Calculations on a Si dangling bond (backed by two Si and one O) near the interface of SiO2 on Si(001) under 1.5% biaxial tension (at a depth of 0.8 Å in the Si from interface 2) with DFT-r2SCAN (remark: one site in one model; one charge is only metastable; the same calculation in HSE06 failed its lab check) yield an Et − Ev (0/-1), Si of 1.04 eV.
Calculations on interstitial H near the Si₃N₄/Si(001) interface (d = 0.3 Å into Si from interface 2, N-bonded (1) for q = +1, Si-bonded (1) for q = -1) with DFT-HSE06 (remark: one site in one model; this method missed its lab check) yield an Et − Ev (+1/-1), Si of 0.59 eV, a distance of the (+1/-1) trap level below EC of Si of 0.54 eV, a (+1/-1) charge transition level above the VBM of amorphous Si₃N₄ of 2.02 eV and a separation between the amorphous Si₃N₄ conduction-band edge and the +1/-1 trap level, EC − Et of 2.43 eV.
With DFT-HSE06, we obtain for the Si_2O≡Si• center near the interface in model 2 of HfO₂/SiO₂ on Si(001) (0.6 Å from the bottom SiO₂/Si(001) interface (interface 4), on the Si side) (remark: one site in one model; this method failed its lab check) an Et − Ev (0/-1), Si of 1.13 eV, a distance of the (0/-1) trap level below EC of Si of 0.00 eV, a (0/-1) charge transition level above the VBM of amorphous HfO₂ of 3.87 eV, a separation between the amorphous HfO₂ conduction-band edge and the 0/-1 trap level, EC − Et of 1.69 eV, a (0/-1) charge transition level above the VBM of amorphous SiO₂ of 4.84 eV and a separation between the amorphous SiO₂ conduction-band edge and the 0/-1 trap level, EC − Et of 2.63 eV.
With TASK, we obtain for interstitial O near the interface of Si4O5N2 on Si(001) (5.0 Å into the amorphous Si4O5N2 from interface 2, bonded to 1 N + 1 Si at charge 0, bonded to 2 Si at charge -2) (remark: one site in one model; a metastable level in HSE06; not converged with the cell's size; its depth differs with its charge; the same calculation in HSE06 missed its lab check) an Et − Ev (0/-1), Si of 0.13 eV and an Et − Ev (-1/-2), Si of 0.12 eV.
With DFT-HSE06, we obtain for a near-interface Si vacancy in HfO₂/Si(001) (0.3 Å into the Si from interface 1, the upper (001) face of Si against HfO2, at a site bonded to 2 O + 2 Si) (remark: one site in one model; a metastable level; includes a wider rearrangement of the stack; not converged with the cell's size; this method missed its lab check) an Et − Ev (-1/-2), Si of 0.82 eV, a distance of the (-1/-2) trap level below EC of Si of 0.31 eV, a (-1/-2) charge transition level above the VBM of amorphous HfO₂ of 2.99 eV and a separation between the amorphous HfO₂ conduction-band edge and the -1/-2 trap level, EC − Et of 2.56 eV.
With HISS, we obtain for a •Si≡Si_3 centre near the interface of Si(001)/SiO₂/Hf₀.₅Zr₀.₅O₂ (0.7 Å from the bottom SiO₂/Si(001) interface (interface 4), on the Si side) (remark: one site in one model; the same calculation in HSE06 failed its lab check) an Et − Ev (+1/0), Si of 0.00 eV and an Et − Ev (0/-1), Si of 1.11 eV.